Simulation summary

| formula | symmetry | case | method | remark | V/N [Å³/atom] |
|---|---|---|---|---|---|
| trigonal BaCaPb<sub>2</sub>Zn<sub>2</sub> | P-3m1 | - | HSE06 | - | 28.9 |
| GaAl4P2As3 | I-4m2 | +0.75% uniaxial strain along [110] | r2SCAN | - | 21.9 |
| trigonal Al<sub>3</sub>GaN<sub>3</sub>Sb | P3m1 | - | rVV10 | - | 15.0 |
| Heusler GaMnRu<sub>2</sub> | Fm-3m | - | r2SCAN+rVV10 | not the ground state | 13.2 |
| Y4ZrAl5 | P4/mmm | - | r2SCAN+rVV10 | - | 22.4 |
| trigonal F<sub>6</sub>LiRbTi | P312 | - | PET-MAD-S 1.6 (machine-learned potential) | - | 15.8 |
| Ge3SnO8 | Pmmm | - | r2SCAN | - | 10.1 |
| rhombohedral BiCa<sub>2</sub>NbO<sub>6</sub> | R-3 | - | PBEsol | - | 13.9 |
| rhombohedral Al<sub>5</sub>AsP<sub>2</sub>Sb<sub>2</sub> | R3m | -3% biaxial strain in the (0001) plane | r2SCAN+SOC | - | 23.3 |
| GaAlBi2 | R3m | - | vdW-DF | - | 35.7 |
| tetragonal Ga<sub>2</sub>TaTi<sub>4</sub>V | I4/mmm | - | r2SCAN | - | 16.1 |
| tetragonal HgMoO<sub>6</sub>Sr<sub>2</sub> | I4/m | - | PBEsol | - | 13.8 |